First-principles data

H interstitial defect in amorphous In2O3, realization no. 7 of the 180-atom cell by HSE06 + transition-state theory with r2SCAN prefactors (remark: a learned potential made the glass; the activation energy is too high, to judge by measurements) => activation energy of the defect's diffusivity (charge +1, 100 to 400 °C) 1.09 eV, log10 of the diffusivity's Arrhenius prefactor in cm²/s (charge +1, 100 to 400 °C) -2.3
missing O atom near the interface of amorphous La2O3 with amorphous SiO2, at a depth of 0.8 Å in amorphous La2O3 from interface 2, with 3 La and 1 Si nearest neighbors by DFT-HSE06 (remark: one site in one model; the defect moves or rebonds away from this site; a nearby site is lower; a lower state of another sort isn't counted; not converged with the cell's size; a lower structure may be missing; this method missed its lab check) => transition level above valence band of amorphous La2O3 (+2/+1) 1.64 eV, transition level below conduction band of amorphous La2O3 (+2/+1) 3.08 eV, transition level above valence band of amorphous SiO2 (+2/+1) 3.79 eV, transition level below conduction band of amorphous SiO2 (+2/+1) 3.68 eV
oxygen interstitial close to the amorphous Al2O3/amorphous SiO2 interface, in amorphous Al2O3, 4.7 Å away from interface 1, relaxed coordination 2 × Al + 1 × O in charge state +1 and 3 × Al in charge state -2 by DFT-HSE06 (remark: one site in one model) => net spin moment (charge state 0) 0.00 μB, length of the O atom's shortest bond, to O (charge state 0) 1.423 Å, intrinsic atomic orbital (IAO) charge of the O atom (charge state 0) -0.43 e
α-In2Se3-type single layer of AlInSe2Te whose five atomic planes run Se, Al, Te, In, Se from the bottom up, geometry optimized from a polar guess, CN 4 metal at the bottom and CN 6 metal at the top by HSE06 on r2SCAN+rVV10 geometries (remark: not checked against measurements; another form is lower than the polar one) => computed band gap 0.57 eV
non-crystalline HfO2 carrying 6.7 fluorine atoms per nm² of surface, surface O atom (bonded to 3 Hf, and to Ga of the adsorbate; 3.2 Å below the adsorbate-free surface's top heavy atom) beside intact adsorbed GaMe3, adsorbed at a surface density of 0.84 × 10¹⁴ per cm² by r2SCAN+rVV10 (remark: one small patch, and a learned potential made the glass; the surface is metastable, as it has a lower form) => shortest bond length O-Hf 2.13 Å, longest bond length O-Hf 2.20 Å, bond length O-Ga (to the adsorbate) 2.12 Å
silicon (001) (clean, 2x1 reconstruction), band of the symmetric Si-H stretch of SiH2 bonded to C and Ge (one mode per cell) at the reacting site after the step SiH3CH3(g) → SiH2CH3* + H* (at neighbouring atoms of two dimers in one row (bare Si and bare Ge)), supercell cross-section 2.4 nm² by r2SCAN+rVV10 (remark: not checked against measurements; the product may have lower forms) => infrared intensity (per cell, field normal to the surface) 29 km/mol
HfZrO4 (HZO) (Pc), Zr monovacancy neighboring a Ta substitutional on Hf, ordered phase of the alloy, minimum-energy defect configuration at each q by DD-r2SCAN (remark: not checked against measurements) => relaxation volume (charge -3, Fermi level at the valence band top) 6.1 Å³, relaxation volume (charge -3, Fermi level at the conduction band bottom) -0.4 Å³, slope of the formation energy with tensile biaxial strain in the (001) plane (charge -3, Fermi level at the valence band top) -54 meV/%, slope of the formation energy with tensile strain under uniaxial stress along [100] (charge -3, Fermi level at the valence band top) 53 meV/%
CH2CH(ads) → CH2(ads) + CH(ads) on Mo/Si-terminated t-MoSi2(110) by harmonic transition-state theory on RPBE//rev-vdW-DF2 => log10 of the forward rate constant in s⁻¹ (200 °C) 2.8, log10 of the forward rate constant in s⁻¹ (300 °C) 4.5, log10 of the forward rate constant in s⁻¹ (400 °C) 5.8, log10 of the backward rate constant in s⁻¹ (300 °C, per site at unit coverages) -0.7
protonolysis reaction Mo(CH3O)Cl3(g) + CH3OH(g) → Mo(CH3O)2Cl2(g) + HCl(g) by ωB97X-D3(BJ) => activation entropy at 298 K and 1 bar (from separated reactants, triplet path) -177.7 J/(mol K), zero-point contribution to the activation enthalpy (from separated reactants, triplet path) -8.0 kJ/mol
O vacancy near the interface of a-Al2O3 on ML MoS2, 3-coordinated site (all Al) in amorphous Al2O3, 1.5 Å away from interface 1 by HSE06+D3(BJ) (remark: one site in one model; a charge may be bound only by the small cell) => net spin moment (charge state +1) 1 μB, shortest distance across the vacancy, Al-Al (charge state +1) 3.17 Å, largest Hirshfeld spin of one atom, on Al (charge state +1) 0.38 μB
cubic InP (indium phosphide) (F-43m), Ni_In at the In core of the Lomer edge dislocation, Burgers vector 1/2⟨110⟩, line along ⟨110⟩, glide plane (001), core structure: 5/7 ring, one defect per 16.7 Å of line by HSE06 on r2SCAN geometries (remark: the same calculation in r2SCAN missed its lab check in Si; may be much too strong, as the cell's other dislocations add to the shear; includes the potential of a charged line, which depends on the cell; the crystal between the cell's cores is strongly sheared) => binding energy to the dislocation (positive if they attract, Fermi level 0.59 eV above the valence band) 0.72 eV, binding energy to the dislocation (positive if they attract, Fermi level 0.91 eV above the valence band) 0.22 eV
clean anatase TiO2(101) surface, ordered monolayer of the thiol C6HF5S (R-SH → RS* + H*, R = pentafluorophenyl, H* on a surface anion), 2.07 molecules/nm², 2 per cell by optB88-vdW on rev-vdW-DF2 geometries (remark: not checked against measurements) => reaction energy per molecule (from the uncoated surface and the gas, negative if favourable) -1.25 eV
gas-phase dissociation TeCl(OSiMe3)⁺ → Te(OSiMe3) + Cl⁺ by ωB97M-V//ωB97X-D3(BJ) (remark: not checked against measurements) => dissociation energy at 0 K 7.71 eV
hydroxylated hexagonal La2O3(0001) at a coverage of 10.0 OH per nm², band of the bend of OH bonded to three La (the highest in wavenumber of 3 such; one mode per cell) at the reacting site before the step O-HfCl3* + H2O → O-HfCl2(OH)* + HCl (earlier: HfCl4 binds at O-H and loses Cl as HCl), supercell cross-section 1.2 nm² by rev-vdW-DF2 (remark: not checked against measurements; one of several forms of this termination) => infrared intensity (per cell, field normal to the surface) 0.2 km/mol
the reaction AlH(EtCp)* → AlH* + (EtCp)* on Al-terminated Ni2Al3(10-11) by RPBE//rev-vdW-DF2 => activation barrier from the adsorbed reactant 0.67 eV
rupture by HF in an aqueous medium of the silicon-silicon bond in the Si(OH)3-Si(GeH3)3 cluster used to model SiGe, 3 added explicit waters, c(etchant) = 1 mol/L, along the associative path by ωB97M-V/C-PCM//B3LYP-D4 (remark: this method missed its lab check) => Gibbs energy barrier at 25 °C (largest rise from the reactants or any minimum reached first) 67.5 kJ/mol, log10 of the Eyring rate per bond in s⁻¹ (25 °C, 1 mol/L of etchant) 1.0